Simulation summary

4-formula-unit SrTiO<sub>3</sub> perovskite supercell with 3 Ba substituted for Sr, lowest arrangement found, (111) film at -2% biaxial strain, space group Pm by r2SCAN+rVV10 (remark: not checked against measurements; for one orientation of the dopants) -> calculated bandgap 2.47 eV
Ca-substituted polar orthorhombic HfO<sub>2</sub> with Ca on 3.12% of cation sites, having compensating vacancies on 1.56% and uncompensated vacancies on 1.56% of its O sites, stress-free, single Hf<sub>31</sub>CaO<sub>62</sub> special quasirandom structure, collective polarization reversal through the nonpolar tetragonal intermediate by HSE06 on r2SCAN+rVV10 geometries -> calculated bandgap (at the transition state) 2.60 eV
Al-doped t-HfO<sub>2</sub> (P42/nmc, 12.5% cation substitution, 3.12% of O sites vacant for charge compensation, dopants filling successive cation planes normal to the polar-phase c axis), Hf<sub>28</sub>Al<sub>4</sub>O<sub>62</sub> supercell, cell shape and volume relaxed to zero stress by HSE06 on r2SCAN+rVV10 geometries (remark: not checked against measurements; the tetragonal cell is distorted, and is tetragonal only on average) -> calculated bandgap (counting any defect levels) 5.99 eV
vdW stack of 5 MoSe<sub>2</sub> monolayers ordered AbA/BcB/AbA/BcB/AbA from the bottom up, stacking order: bottom → top, anions: uppercase by HSE06 on r2SCAN+rVV10 geometries (remark: not checked against measurements) -> calculated bandgap 1.51 eV